At the r2SCAN level, tetragonal Bi1 Pt9 Sc2 (P4/mmm) shows a near-Fermi-level density of states (DOS, window half-width ≈ 0.4 eV) of 0.487 states/eV per atom. According to LDA, the (110) surface plane of tetragonal Fe1 Pd3 Ti4 (P4/mmm) (d$_{slab}$ = 6.0 Å) has a near-Fermi-level density of states (DOS, window half-width ≈ 0.2 eV) of 1.059 states/eV per atom. According to PBEsol+DMFT, tetragonal Mn1 N1 Ni2 Pt1 (P4/mmm) has a highest long-lived on-site d-electron moment in the paramagnetic (PM) phase of 3.511 Bohr magnetons and a largest equal-time local magnetic moment of any d shell of 3.690 Bohr magnetons. At the HSE06 level, orthorhombic Ba1 Ca1 Pb4 (Pnma) shows a near-Fermi-level density of states (DOS, window half-width ≈ 0.4 eV) of 0.410 states/eV per atom. At the HSE06 level, $\mathrm{Te_{Ga}}$ in wurtzite gallium mononitride (P6$_3$mc) (substituted fraction x = 1/18) (remark: doubtful: it includes the strain energy of another functional's geometry) shows an energy of substitution of 7.52 eV. According to PBEsol, a (100) film of BaYb2NiO5 (about 7 Å thick, with Mn for the outermost Ni) (remark: doubtful) has a work function Φ of 2.96 eV. At the PBEsol level, the (11$\bar{2}$0) surface plane of trigonal C2 S2 Y1 Zr3 (P3m1) (d$_{slab}$ = 3.4 Å) shows a near-Fermi-level density of states (DOS, window half-width ≈ 0.2 eV) of 0.586 states/eV per atom. At the AM05 level, Pt2PdGe4 (R-3m) (remark: doubtful: it includes the strain energy of another functional's geometry) shows a ΔE$_f$ of -0.32 eV/atom.